When the etch step (*Ge)2SiCl2 + Cl2(g) → (*Ge)SiCl3 + *GeCl (Cl2 breaking the Si-Ge back bond; once the site has reacted with 1 Cl2) on (2×1) Si0.5Ge0.5(100) with one chlorine atom chemisorbed on each atom of the surface dimers (fourfold-coordinated Si, initially 2.03/2.09 Å from its Cl neighbors and 2.37/2.43 Å from its Ge neighbors, 2.43 Å bond dissociates, 1.22 nm² simulation cell) is calculated with RPBE//r²SCAN+rVV10 (remark: r2SCAN+rVV10 missed its lab check on barriers; a lower path may exist; includes the strain of a crowded layer; one random arrangement of the alloy), the reaction barrier measured from the adsorbed initial state is 0.91 eV, the ΔE‡ measured from the separated reactants is 1.13 eV, the reverse barrier height is 2.20 eV and the overall energy barrier (largest rise from any state to a later one) is 1.13 eV.

When the reaction TaCl5 → TaCl4* + Cl* (dissociative adsorption) on bare monoclinic-phase HfO2(-111) (1.31 nm² surface cell) is calculated with rev-vdW-DF2//r²SCAN+rVV10 (remark: r2SCAN+rVV10 missed its lab check on barriers), the ΔE‡ relative to the adsorbed reactants is 0.49 eV, the E(TS) − E(separated reactants) is -2.56 eV and the activation barrier for the reverse reaction is 0.58 eV.

We ran ωB97M-V//r²SCAN+rVV10 with a CCSD(T) cluster correction on the reaction O-Cu(acac)* + H2O → O-Cu(OH)* + Hacac (co-reactant's ligand exchange; following O-H* + Cu(acac)2 → O-Cu(acac)* + Hacac; the grafted Cu is bonded to one O of the surface) on α-cristobalite SiO2(101) surface with a single-silanol density of 4.9 nm⁻² (surface cell area 1.63 nm²) (remark: r2SCAN+rVV10 missed its lab check on barriers; a higher saddle may lie on the way; the saddle may be that of another motion) and found that its activation energy with respect to the adsorbed reactant is 1.27 eV, its apparent barrier referenced to separated reactants is 0.27 eV and its reverse reaction barrier relative to the adsorbed product state is 0.06 eV.

We ran r²SCAN+rVV10 on the etch step (*Ge)2GeI2 + I(g) → (*Ge)GeI3 + *Ge• (I• breaking the Ge-Ge back bond; once the site has reacted with 1 HI) on H-terminated Ge(100)-(2×1), one H per dimer atom (surface unit cell of 1.28 nm²) (remark: this method missed its lab check on barriers; a structure isn't fully relaxed; its electronic state is in doubt; semilocal DFT tends to lower or remove radicals' barriers; the saddle may be that of another motion) and found that its activation barrier from an intermediate is 0.12 eV, its activation energy of the reverse reaction is 0.29 eV and its overall barrier (largest rise from any state to a later one) is 0.12 eV.

We ran r²SCAN+rVV10 on the reaction BCl3(g) → BCl2* + Cl* (dissociative adsorption) at the two atoms of the upper terrace's last dimer (bare Si and bare Si) on otherwise hydrogen-covered silicon (001)-(2×1) surface with SB steps in the rebonded configuration (surface cell area 4.73 nm²) (remark: this method missed its lab check on barriers; a bare dimer is flat rather than buckled in some state; a barrierless path may exist) and found that its activation energy with respect to the adsorbed reactant is 0.02 eV, its apparent barrier referenced to separated reactants is -0.30 eV, its activation energy of the reverse reaction is 2.04 eV and its overall energy barrier (largest rise from any state to a later one) is 0.02 eV.

When the reaction OH* + H2S → SH* + H2O (surface group's replacement) on hydroxylated β-Ga2O3(010), with 5.8 terminal OH and 5.8 bridging OH per nm² (1.37 nm² cell) is calculated with rev-vdW-DF2//r²SCAN+rVV10 (remark: not checked against measurements; the barrier may be largely the molecule's release from another site), the activation energy with respect to the adsorbed reactant is 0.35 eV, the apparent barrier referenced to separated reactants is -0.16 eV, the reverse reaction barrier relative to the adsorbed product state is 0.40 eV and the overall energy barrier including desorption (largest rise from any state to a later one) is 0.41 eV.

When the reaction O-Al(OiPr)2* + H2O → O-Al(OH)(OiPr)* + iPrOH (co-reactant's ligand exchange; following O-H* + Al(OiPr)3 → O-Al(OiPr)2* + iPrOH; the grafted Al is bonded to one O and two OH of the surface) on hydroxylated α-Al2O3(0001), with 15.3 bridging OH per nm² (1.37 nm² cell) is calculated with r²SCAN+rVV10 (remark: this method missed its lab check on barriers), the activation energy with respect to the adsorbed reactant is 0.38 eV, the apparent barrier referenced to separated reactants is -0.37 eV, the reverse reaction barrier relative to the adsorbed product state is 0.05 eV and the overall energy barrier including desorption (largest rise from any state to a later one) is 0.87 eV.

We ran rev-vdW-DF2//r²SCAN+rVV10 on the reaction SiH4(g) → SiH3* + H* (dissociative adsorption; SiH3 goes to the P atom and H to the In atom) at two top atoms that face each other across a trough (bare In and bare P) on clean InP(110) (1.47 nm² cell) (remark: r2SCAN+rVV10 missed its lab check on barriers) and found that its ΔE‡ relative to the adsorbed reactants is 0.44 eV, its E(TS) − E(separated reactants) is 0.12 eV, its activation barrier for the reverse reaction is 0.39 eV and its overall energy barrier (largest rise from any state to a subsequent one) is 0.44 eV.

When the reaction B(C2H5)3(g) → B(C2H5)2* + C2H5* (dissociative adsorption; B(C2H5)2 goes to the Ga adatom and C2H5 to the Ga rest atom) at an adatom and the nearest rest atom (bare Ga and bare Ga) on Ga-adatom-stabilized clean GaN(0001)-(2×2) surface (surface cell area 1.05 nm²) is calculated with r²SCAN+rVV10 (remark: this method missed its lab check on barriers), the activation energy with respect to the adsorbed reactant is 0.71 eV, the apparent barrier referenced to separated reactants is -0.21 eV, the activation energy of the reverse reaction is 0.47 eV and the overall energy barrier (largest rise from any state to a later one) is 0.71 eV.

When the etch step (*C)2(*CH)CH + HF(g) → (*C)2CHF + *CH2 (HF breaking the C-C dimer bond) on dimer-reconstructed diamond(100)-(2×1) capped with one H per dimer atom (1.01 nm² supercell) is calculated with HSE06-D3(BJ)//r²SCAN+rVV10 with a ωB97M-V cluster correction (remark: r2SCAN+rVV10 missed its lab check on barriers), the reaction barrier measured from the adsorbed initial state is 3.08 eV, the ΔE‡ measured from the separated reactants is 2.95 eV and the reverse barrier height is 1.45 eV.

When the reaction N-H* + AlH3(NMe3) → N-AlH2(NMe3)* + H2 (first ligand exchange) on β-Si3N4(0001) with 6.0 NH2 and 6.0 NH per nm² (1.50 nm² cell) is calculated with HSE06-D3(BJ)//r²SCAN+rVV10 with a ωB97M-V cluster correction (remark: r2SCAN+rVV10 missed its lab check on barriers), the ΔE‡ relative to the adsorbed reactants is 1.23 eV, the E(TS) − E(separated reactants) is 0.35 eV and the reverse barrier height measured from the adsorbed product state is 1.55 eV.

When the ligand transfer Cl* + Hhfac → hfac* + HCl, which hands hfac to the added Co atom (originally bonded to 4 Cl) on CoCl2(10-14) with an extra CoCl2 formula unit (surface unit cell of 1.49 nm²) is calculated with rev-vdW-DF2//r²SCAN+rVV10 (remark: r2SCAN+rVV10 missed its lab check on barriers; a higher saddle may lie on the way), the reaction barrier with respect to the adsorbed reactant is 0.66 eV, the energy of the TS referenced to the separated reactants is -0.21 eV, the activation energy of the reverse reaction, measured from the adsorbed products is 0.45 eV and the overall barrier including desorption (largest rise from any state to a later one) is 0.66 eV.

We ran HSE06-D3(BJ)//r²SCAN+rVV10 on the reaction NH3(g) + Cl* → NH2* + HCl(g) (exchange with a surface group; the molecule's H atom bonds to the surface group's Cl atom, and the rest of the molecule stays on the surface) at a surface Al atom on otherwise adsorbate-free AlN(11-20) (H adsorbed on a neighboring N atom, simulation cell of 1.07 nm²) (remark: not checked against measurements; a lower path may exist; no saddle was found) and found that its ΔE‡ relative to the adsorbed reactants is 2.86 eV.

When the reaction Ti(OiPr)4 → Ti(OiPr)3* + OiPr* (dissociative adsorption) on clean wurtzite ZnO(10-10) surface (surface cell area 1.34 nm²) is calculated with rev-vdW-DF2//r²SCAN+rVV10 (remark: r2SCAN+rVV10 missed its lab check on barriers; a lower path may exist; crowded by its periodic images), the activation energy with respect to the adsorbed reactant is 0.81 eV, the apparent barrier referenced to separated reactants is -2.24 eV and the activation energy of the reverse reaction is 0.04 eV.

We ran HSE06-D3(BJ)//r²SCAN+rVV10 on the reaction S (adatom) + Si (top layer) → S (top layer) + Si (adatom) (an adatom's exchange into the top layer) on clean Si0.5Ge0.5(001)-(2×1), coherently strained to the Si lattice constant (−2.0%) (surface cell area 2.36 nm²) (remark: not checked against measurements; its electronic state is in doubt; one random arrangement of the alloy) and found that its Ea,fwd, largest local-minimum-to-saddle rise is 1.73 eV and its backward barrier, largest climb from a minimum to a saddle is 1.19 eV.

When the reaction Zn(CH3)2(g) → ZnCH3* + CH3* (dissociative adsorption; ZnCH3 goes to the As atom and CH3 to the Ga atom) at two bonded surface atoms (bare Ga and bare As) on bare A face of GaAs(111) reconstructed with 2×2 periodicity (surface cell area 1.66 nm²) is calculated with RPBE//r²SCAN+rVV10 (remark: r2SCAN+rVV10 missed its lab check on barriers; a lower path may exist), the activation energy with respect to the adsorbed reactant is 0.31 eV, the apparent barrier referenced to separated reactants is 0.57 eV, the activation energy of the reverse reaction is 1.12 eV and the overall energy barrier (largest rise from any state to a later one) is 0.57 eV.

When the reaction AlMe3 → AlMe2* + Me* (dissociative adsorption) on clean Pt(111) (surface cell area 1.07 nm²) is calculated with rev-vdW-DF2//r²SCAN+rVV10 (remark: r2SCAN+rVV10 missed its lab check on barriers; a higher saddle may lie on the way; its electronic state is in doubt; other bonds change too; the saddle covers only a later part of the step), the activation energy relative to the initial point of the path is 0.04 eV and the apparent barrier referenced to separated reactants is -2.54 eV.